Simulation summary

compound; system; method; remark; result
N-decorated O vacancy near the interface of amorphous HfO2 on amorphous InGaZn4O7; distance from interface 1 into the amorphous HfO2: 1.0 Å; TASK; "one site in one model; a metastable level in HSE06; includes a wider rearrangement of the stack; the same calculation in HSE06 missed its lab check"; thermodynamic charge-state transition energy (+5/+4) measured from the valence band top of amorphous InGaZn4O7 1.61 eV
N_O defect near the interface between amorphous Al2O3 and the amorphous InGaZn4O7 beneath it; a-InGaZn4O7 side, 2.2 Å from interface 1, site with 4 Zn nearest neighbors; HISS; "one site in one model; the same calculation in HSE06 missed its lab check"; thermodynamic charge-state transition energy (0/-1) measured from the valence band top of amorphous InGaZn4O7 2.32 eV